Simulation summary

amorphous InGaZnO4 with a low mass density of 5.53 g cm⁻³, Ga atom (bonded to 4 O at 1.80 to 1.96 Å), defect-free, melt-quenched sample 3 by HSE06 on r2SCAN geometries (remark: such values missed their lab check; a learned potential made the glass) -> ⁷¹Ga quadrupole coupling constant (C_Q) 18.3 MHz